Computed values

Task: estimate the r2SCAN result for Y2CoNi3Ge4 (P-4m2).
Answer: nearest-neighbour Ni–Ge distance 2.35 angstrom, nearest-neighbour Co–Ge distance 2.38 angstrom and nearest-neighbour Y–Ge distance 3.08 angstrom

Q: What does r2SCAN give for hexagonal HfTiSi (hafnium titanium silicide) (P-62m)?
A: The occupation n_5d per Hf atom is 3.2, the hafnium 5d band centre (filled states only, Fermi level at zero) is -1.79 eV, the occupation n_3d per Ti atom is 2.9, the titanium 3d band centre (filled states only, Fermi level at zero) is -1.39 eV, the occupation n_3p per Si atom is 3.1 and the silicon 3p band centre (filled states only, Fermi level at zero) is -2.88 eV.